Computed values

PET-MAD-S 1.6 (machine-learned potential) gives metacinnabar (mercury(II) sulfide) (remark: doubtful: it includes the strain energy of another functional's geometry) an E_form of -0.23 eV per atom. Experiment gives it a formation enthalpy of -53.6 kJ/mol (metacinnabar, 298 K).

DFT-r2SCAN gives InGa6As7 in R3m, rhombohedral an E_form of -0.43 eV per atom.

MACE-MPA-0 (machine-learned potential) gives TaRuCoAl in Pmmm, orthorhombic an E_form of -0.50 eV per atom.

optB88-vdW gives Pb5Se4Te in P3m1 (remark: doubtful: it includes the strain energy of another functional's geometry) an E_form of -0.43 eV per atom.

DFT-PBEsol predicts that Rh8Ga in I4/mmm, tetragonal has an E_form of -0.09 eV per atom.

DFT-HSE06 predicts that AlSn in P-6m2, hexagonal (remark: doubtful: it includes the strain energy of another functional's geometry) has an E_form of 0.21 eV per atom.

HSE06+D3(BJ) predicts that AsFI2 in Cm, monoclinic has an E_form of -1.00 eV per atom.

DFT-HSE06 gives MnNi6Cu in P4/mmm, tetragonal an E_form of -0.11 eV per atom.